* trigonal Mg$_{3}$Zn$_{3}$Se$_{4}$Te$_{2}$ (P3m1, #156): DFT-PBEsol electron effective mass m* 0.15 m0
* AlGa3N4 (Amm2), on the lattice of AlIn3N4: hybrid DFT (HSE06) electron effective mass m* 0.15 m0
* triclinic C$_{6}$H$_{2}$B$_{2}$Cl$_{2}$S$_{4}$ (P$\bar{1}$, #2), under an applied pressure of 2 GPa: r2SCAN+D4 electron effective mass m* 1.24 m0
* tetragonal LaBi$_{2}$O$_{4}$Cl (P4/mmm, #123), (001) in-plane biaxial strain of +0.5%: vdW-DF-C09 electron effective mass m* 0.27 m0
* rhombohedral In$_{2}$Al$_{3}$AsP$_{4}$ (R3m, #160): hybrid DFT (HSE06) electron effective mass m* 0.34 m0
* orthorhombic Na$_{2}$CdBr$_{4}$ (Cmmm, #65): mTASK electron effective mass m* 0.72 m0
* beta-TeO$_{3}$: hybrid DFT (HSE06) electron effective mass m* 0.53 m0
* tetragonal Li$_{4}$Sr$_{4}$Bi$_{3}$Sb (I4mm, #107), +1.5% [100] uniaxial strain, lateral dimensions fixed: DFT (r2SCAN) (remark: doubtful) electron effective mass m* 0.53 m0
* rhombohedral AgPO$_{3}$ (R$\bar{3}$, #148): DFT (r2SCAN) electron effective mass m* 0.42 m0
* rhombohedral Ga$_{2}$SeS (R3m, #160): r2SCAN+D4 electron effective mass m* 0.40 m0
* C4H12Cl2PtS2 (P21/c): vdW-DF-C09 electron effective mass m* 1.34 m0
* rhombohedral InAsF$_{6}$ (R$\bar{3}$, #148): rSCAN electron effective mass m* 0.77 m0
* tetragonal Ba$_{2}$SH$_{2}$ (I4/mmm, #139): LAK electron effective mass m* 0.58 m0
* Sr2NbN3 (C2/c), +2% biaxial strain in the (001) plane, other dimensions held: DFT (r2SCAN) (remark: doubtful) electron effective mass m* 1.97 m0
* hexagonal Bi$_{2}$Si$_{3}$Se$_{9}$ (P6$_{3}$/m, #176): r2SCAN+D3(BJ) electron effective mass m* 0.68 m0
* monoclinic B$_{6}$As$_{5}$Sb (Pm, #6), (100) in-plane biaxial strain of -1%: GLLB-SC electron effective mass m* 0.30 m0
* trigonal CsAgGeF$_{6}$ (P312, #149): DFT-PBEsol electron effective mass m* 0.63 m0
* corundum-type Mg$_{4}$Ta$_{2}$O$_{9}$, under biaxial strain of +1.5% in the (0001) plane, other dimensions fixed: DFT (r2SCAN) electron effective mass m* 1.14 m0
* rhombohedral CsBrF$_{2}$ (R$\bar{3}$m, #166): DFT (r2SCAN) electron effective mass m* 1.27 m0
* Rb2AuRhF6 (Fm-3m), on the lattice of Rb2AgRhF6: hybrid DFT (HSE06) electron effective mass m* 0.64 m0
* triclinic C$_{7}$H$_{3}$ClN$_{2}$O$_{2}$ (P$\bar{1}$, #2), under an applied pressure of 6 GPa: r2SCAN+D3(BJ) electron effective mass m* 3.41 m0
* cubic Rb$_{2}$CaPbBr$_{6}$ (Fm$\bar{3}$m, #225), in the Cs$_{2}$CaPbBr$_{6}$ lattice: DFT (r2SCAN) electron effective mass m* 0.46 m0
* CaTa2O6 (C2/m): hybrid DFT (HSE06) electron effective mass m* 1.17 m0
* monoclinic S (P2$_{1}$/c, #14): AK13 electron effective mass m* 2.25 m0
* tetragonal MgC$_{2}$ (P4$_{2}$/mnm, #136): DFT-PBEsol electron effective mass m* 0.42 m0
* trigonal SrMnWO$_{6}$ (P312, #149): DFT (r2SCAN) electron effective mass m* 2.85 m0
* cubic MgZrIrIn (F$\bar{4}$3m, #216): r2SCAN+rVV10 electron effective mass m* 1.07 m0
* hexagonal CsPbCO$_{3}$H (P$\bar{6}$m2, #187): GLLB-SC (remark: doubtful) electron effective mass m* 0.27 m0
* orthorhombic KTlAu$_{2}$I$_{4}$ (I222, #23), (010) in-plane biaxial strain of -3.6%: DFT-PBEsol (remark: doubtful) electron effective mass m* 0.74 m0
* trigonal SiC (P3m1, #156), under biaxial strain of +2% in the (11$\bar{2}$0) plane, other dimensions fixed: DFT-PBEsol electron effective mass m* 0.35 m0; vs expt.: unstrained SiC (α, wurtzite, P63mc): electron mass = 0.6 m_e
* hexagonal MoSeTe (P6$_{3}$mc, #186): r2SCAN+D3(BJ) electron effective mass m* 0.55 m0
* rock-salt SrO (Fm-3m): hybrid DFT (HSE06) electron effective mass m* 0.50 m0; vs expt.: electron mass = 0.77 m_e (polaron, Hall mobility)